DFT results

We ran rev-vdW-DF2//r2SCAN+rVV10 on the reaction O-H* + MoO2Cl2 → O-MoO2Cl* + HCl at a full inhibitor layer of bis(dimethylamino)dimethylsilane (bound by SiMe2(NMe2)2 + H* → SiC4H12N* + C2H7N; 1.8 per nm²), less one molecule per cell, on amorphous Al2O3 with 7.2 OH per nm² (1.11 nm² cell) (remark: not checked against measurements; one patch of a glass that a learned potential made; the slab has a lower form) and found that its ETS − E(separated reactants) is -0.59 eV, its energy barrier with respect to the adsorbed state is 0.65 eV, its adsorbed-product state energy with respect to the isolated reactants is -1.14 eV and its reaction energy including product desorption, relative to the separated reactants is -0.69 eV.
We ran transition-state theory on rev-vdW-DF2//r2SCAN+rVV10 on the etch step (*O)2Si(OH)2 + HF(g) → (*O)2SiF(OH) + H2O(g) (HF replacing OH, with a neighbouring group of the surface as the proton's relay) on amorphous SiO₂ surface with an OH density of 4.1 nm⁻² (site with one Si atom initially bonded to four O atoms (1.60, 1.63, 1.64, 1.64 Å), 1.45 nm² surface cell) (remark: r2SCAN+rVV10 missed its lab check on barriers; one patch of a glass that a learned potential made; one site of one small amorphous model; the surface is metastable, as it has a lower form) and found that its log10 of the rate of passing over the activation barrier in s⁻¹ per available site, gas reactant at 1 Torr, 250 °C is 0.8, its log10 of the rate of passing over the activation barrier in s⁻¹ per available site, gas reactant at 1 Torr, 600 °C is 1.1, its log10 k (k in s⁻¹) at 25 °C, starting from the adsorbed state is -1.9, its log10 k (k in s⁻¹) at 250 °C, starting from the adsorbed state is 3.7 and its log10 k (k in s⁻¹) at 600 °C, starting from the adsorbed state is 6.6.
We ran HSE06 on the Fᵢ-C(O) associate in m-HfO₂ (charge 0, spin 1/2, on the O site with 3 Hf at a mean 2.08 Å, about C1 symmetry, nucleus: O with 3 Hf at 2.02 to 2.11 Å, 2.69 Å from the atom with the most spin) (remark: a lower, rearranged state exists) and found that its ¹⁷O principal hyperfine coupling constant (smallest in magnitude) is -5.94 MHz, its intermediate-magnitude principal value of the ¹⁷O hyperfine tensor is -6.09 MHz, its ¹⁷O principal hyperfine coupling constant (largest in magnitude) is -14.4 MHz and its core-polarisation term of the isotropic ¹⁷O HFCC is 1.99 MHz.
We ran rev-vdW-DF2 on r2SCAN+rVV10 geometries on Pb/1H-WS₂ free-standing monolayer with a four-S vacancy cluster made of two adjacent empty columns (one Pb atom) (remark: the same calculation in r2SCAN+rVV10 missed its lab check) and found that its binding energy at the global-minimum site with respect to the free atom, positive if bound is 3.24 eV, its saddle-point energy for permeation relative to the free atom is 1.26 eV, its ΔE_min (ref. adatom on pristine sheet) is -2.25 eV and its energy at the top of the pass-through path measured from the adatom state on the pristine monolayer is 2.25 eV.